DFT results

Co$_5$Ag$_2$Cu [P3m1], Au$_\text{Ag}$ defect (next to 6 Ag and 6 Co), dopant: Au, 25%; DFT (LDA); density of states within about 0.4 eV of the Fermi energy: 0.992 states/eV per atom; spin polarization near the Fermi level: -54.19 %; total spin moment per cell: 15.49 μ_B; maximum atom-resolved spin moment: 1.595 μ_B
Rb2ZrBrCl5 [I4mm]; SevenNet-0 (machine-learned potential); ω$_{max}$(Γ) of the simulation cell: 301.7 cm⁻¹; ΔH$_{mix}$ relative to Rb$_2$ZrBr$_6$ (Fm$\bar{3}$m) and Rb$_2$ZrCl$_6$ (Fm$\bar{3}$m): -0.166 meV/atom
triclinic ordered ReSe₀.₅Te₁.₅ [P1̄], neutral Re-on-Se antisite defect, 36 atoms/cell; hybrid DFT (HSE06); calculated largest spacing between adjacent energy levels near the Fermi level: 0.808 eV; calculated E$_{LUMO}$ − E$_{HOMO}$: 0.808 eV; total spin moment per cell: 3 μ_B; maximum atom-resolved spin moment: 2.408 μ_B
RbMgCrF$_6$ [P312], (11$\bar{2}$0)-oriented surface, t$_{film}$ = 7.8 Å; PBEsol+DMFT; largest long-lived d-shell local moment in the paramagnetic state: 2.929 μ_B; largest equal-time local magnetic moment of any d shell: 3.012 μ_B
PbSn$_5$Se$_6$ [C2/m], F$_\text{i}^{×}$ defect, 36-atom host supercell, chemical potentials taken from the elemental phases; hybrid DFT (HSE06) (remark: doubtful: it includes the strain energy of another functional's geometry); energy of formation: -2.4 eV
SrCu$_7$O$_{12}$ [Im$\bar{3}$], Zn$_\text{Cu}$ defect (4-fold site), 1 of 14 replaced; DFT (r2SCAN); a: 7.266 Å; ⟨d⟩ from the doped site to its 4 NNs: 1.937 Å; volume change per atom: 0.500 %
BaAgSF [P4/nmm], (100)-oriented surface, t$_{film}$ = 16.8 Å; BEEF-vdW; EA: 2.8 eV
Pt$_2$B [P6$_3$/mmc], (10$\bar{1}$1)-oriented surface, t$_{film}$ = 9.8 Å; optPBE-vdW; density of states within about 0.2 eV of the Fermi energy: 0.346 states/eV per atom
SnGe3Si [R3m]; DFT (LDA); density of states within about 0.4 eV of the Fermi energy: 0.076 states/eV per atom
KCu$_2$NbSe$_4$ [Pm], Ni$_\text{Cu}$ defect (site 2 of 2), 1 of 8 replaced; mBEEF; total spin moment per cell: 0.998 μ_B; maximum atom-resolved spin moment: 0.886 μ_B
monoclinic Y2O3 [C2/m]; hybrid DFT (HSE06); minimum interatomic distance: 2.184 Å
Y$_2$Sc$_4$Ge$_3$O$_2$ [I4/mmm], V$_\text{Ge}^{×}$ defect (9-fold site), supercell size: 33 atoms; DFT (r2SCAN); average nearest-neighbor outward relaxation at the defect site: 0.041 Å; displacement d$_{max}$ of the most displaced host atom: 0.144 Å